Formula, Symmetry, Case, Theory, Remark, Net magnetic moment [μB per atom]
MnCo2In3, P4/mmm, -, HISS, doubtful: it relaxed to a cell whose proportions differ from the given one's by over 8%, 1.38
SrFe2Se4, I4/m, "biaxial ε_∥ = +1.6%, (001) plane", DFT (PBEsol), -, 0.18
TiMn2Pt, P4/mmm, "two-up, two-down spin sequence", vdW-DF-cx, -, 0.00
VTaMnGe, F-43m, fixed VCrMnGe cell, DFT (PBEsol), -, 0.00
Mn2FeAl5, Amm2, -, AM05, -, 0.74
Zr2TiVS8, P-3m1, -, LDA (VWN)+U, -, 0.08
USiS, P4/nmm, "+2.4% biaxial strain parallel to (001), zero out-of-plane strain", HISS, -, 0.66
Fe3Zn, I4/mmm, -, DFT-LDA, -, 1.67
Li2MoF6, P312, -0.5% biaxial strain in the (0001) plane, DFT-LDA, -, 0.22
CrTi2ZrN4, R3m, -, DFT (PBEsol), -, 0.25
RbAgRuCl6, P312, -, HLE17, -, 0.22
RuGaCl6, R-3, -, r2SCAN-L, -, 0.12
FePd6Sb, P4/mmm, -, DFT (PBEsol), -, 0.58
Cs2KVI6, Fm-3m, -, AM05, -, 0.20
CrMn2Cu, Fm-3m, -, DFT (PBEsol), doubtful, 0.74
VFe3, I4/mmm, -, N12, doubtful, 1.29